Calculated properties

| compound | symmetry | method | longitudinal wave velocity of the polycrystalline aggregate [km s⁻¹] | transverse sound velocity vt of the polycrystalline aggregate [km s⁻¹] | θD from the mean sound velocity [K] |
|---|---|---|---|---|---|
| cubic TaNi5 | F-43m | EAM (force field) | 4.679 | 2.398 | 350.6 |